Computed values

Compound & Space group & Theory & Correction by AFQMC to the cohesive energy [eV per atom] \\
\hline
CaBe$_{2}$B$_{2}$O$_{6}$ & P$\bar{1}$, No. 2 & AFQMC on cohesion (against r²SCAN) & -0.10 \\
NaCl-type KH & - & AFQMC on cohesion (against r²SCAN) & 0.01 \\
CaBaLi$_{2}$N$_{2}$ & P$\bar{4}$m2, No. 115 & AFQMC on cohesion (against r²SCAN) & -0.06 \\
K$_{3}$P & Fm$\bar{3}$m, No. 225 & AFQMC on cohesion (against r²SCAN+rVV10) & -0.12 \\